Ca4TeSF4 (space group No. 12) / r2SCAN+D3(BJ)-ATM (remark: doubtful: it includes the strain energy of another functional's geometry) / E_form: -3.35 eV/atom
InGa5P3Sb3 (space group No. 156) / PET-OMat-S (machine-learned potential) / E_form: -0.15 eV/atom